First-principles data

Hf1 N2 V1 in P4/mmm, tetragonal by LDA (remark: doubtful: it includes the strain energy of another functional's geometry) => formation energy -1.69 eV per atom